CH2CH2CH2CHCH ring adsorbed on Mo(321); r²SCAN+rVV10//rev-vdW-DF2 (remark: the same calculation in rev-vdW-DF2 missed its lab check on binding energies); harmonic Gibbs free energy of adsorption at 10 Pa and 200 °C -0.90 eV; harmonic Gibbs free energy of adsorption at 10 Pa and 300 °C -0.63 eV; harmonic Gibbs free energy of adsorption at 10 Pa and 400 °C -0.36 eV